BaZn<sub>2</sub>Al<sub>2</sub> (I4/mmm, no. 139) was studied in DFT-r2SCAN, where its density equals 4.82 g/cm³, its energy above competing phases equals 0 meV/atom, its cohesive energy equals 2.71 eV/atom and its states at Fermi level equals 0.39 per eV per atom.

ThZrPt (F-43m, no. 216) was studied in DFT-r2SCAN, where its density equals 10.72 g/cm³, its energy above competing phases equals 407 meV/atom, its cohesive energy equals 6.24 eV/atom and its states at Fermi level equals 1.30 per eV per atom.

CaMgP2O7 (C2) was studied in DFT-r2SCAN, where its density equals 3.10 g/cm³, its energy above competing phases equals 12 meV/atom and its cohesive energy equals 5.64 eV/atom.

Zr<sub>2</sub>SnO<sub>5</sub> (P2<sub>1</sub>/c, no. 14) was studied in DFT-r2SCAN, where its density equals 5.32 g/cm³, its energy above competing phases equals 63 meV/atom and its cohesive energy equals 6.70 eV/atom.

AgAu<sub>2</sub> (I4/mmm, no. 139) was studied in DFT-r2SCAN, where its density equals 15.90 g/cm³, its energy above competing phases equals 7 meV/atom and its states at Fermi level equals 0.26 per eV per atom.

Ca<sub>3</sub>LaPd<sub>4</sub>N<sub>4</sub> (P4/mmm, no. 123) was studied in r2SCAN+rVV10, where its density equals 6.22 g/cm³, its energy above competing phases equals 90 meV/atom, its cohesive energy equals 4.72 eV/atom and its states at Fermi level equals 0.54 per eV per atom.

Within DFT-r2SCAN, Ba2CaCu2O6 (I4/mmm) is found to have a density of 5.87 g/cm³, an energy above competing phases of 75 meV/atom, a cohesive energy of 4.77 eV/atom and a states at Fermi level of 0.17 per eV per atom.

Within DFT-r2SCAN, Ca<sub>4</sub>Hg<sub>3</sub>Zn<sub>4</sub>F<sub>18</sub> (P-1, no. 2) is found to have a density of 5.45 g/cm³, an energy above competing phases of 52 meV/atom and a cohesive energy of 4.05 eV/atom.

Within DFT-r2SCAN, HgCdTi2O6 (Pmn21) is found to have a density of 7.46 g/cm³, an energy above competing phases of 54 meV/atom and a cohesive energy of 5.09 eV/atom.

RbCd<sub>4</sub>As<sub>3</sub> (P4/mmm, no. 123) was studied in DFT-r2SCAN, where its density equals 5.79 g/cm³, its energy above competing phases equals 9 meV/atom and its cohesive energy equals 2.05 eV/atom.

Li<sub>6</sub>BeO<sub>4</sub> (Cmcm, no. 63) was studied in DFT-r2SCAN, where its density equals 2.20 g/cm³, its energy above competing phases equals 25 meV/atom and its cohesive energy equals 4.38 eV/atom.

Within DFT-r2SCAN, Ta<sub>2</sub>Nb (I4/mmm, no. 139) is found to have a density of 13.96 g/cm³, a cohesive energy of 7.45 eV/atom and a states at Fermi level of 1.30 per eV per atom.

Within DFT-PBEsol, Mg<sub>2</sub>TiRu<sub>2</sub> (I4/mmm, no. 139) is found to have a density of 6.27 g/cm³ and a states at Fermi level of 1.05 per eV per atom.

NaCaNbS4 (Pnma) was studied in r2SCAN+rVV10, where its density equals 2.60 g/cm³, its energy above competing phases equals 55 meV/atom and its cohesive energy equals 4.73 eV/atom.

Within DFT-r2SCAN, SrPb(CO<sub>3</sub>)<sub>2</sub> (R3m, no. 160) is found to have a density of 5.31 g/cm³, an energy above competing phases of 25 meV/atom and a cohesive energy of 5.64 eV/atom.

KSr<sub>3</sub>PaO<sub>6</sub> (R-3c, no. 167) was studied in DFT-r2SCAN, where its density equals 5.61 g/cm³, its energy above competing phases equals 68 meV/atom and its cohesive energy equals 5.81 eV/atom.